DFT results

PBEsol ΔSCF on r²SCAN+rVV10 geometries run on clean α-Al2O3(0001) slab, Al atom (in C2H5Al; bonded to C, and to 3 O of the surface) of reacted AlEt3 (split into C2H5Al (on O) and 2 × C2H5 (on Al)), surface coverage 0.73 nm⁻² (remark: its lab check passed, but had no case like this; its calibration, in a metal, may not carry over; other products may be lower) finished: Al 2p3/2 core-electron binding energy (CEBE) from the adsorbate-free substrate's vacuum level on a scale anchored to one measured line = 78.60 eV
PBEsol ΔSCF on r²SCAN+rVV10 geometries run on clean (110) surface of NiAl, surface Al atom (bonded to 6 Ni and 4 Al, and to O of the adsorbate; 0.1 Å above the adsorbate-free surface's top heavy atom; one of 2 alike) beside intact adsorbed HCHO, surface coverage 1.08 nm⁻² (remark: its lab check passed, but had no case like this; its calibration, in a metal, may not carry over) finished: Al 2p3/2 core-level binding energy (CLBE, Fermi-level reference, aligned to one measured peak) = 72.85 eV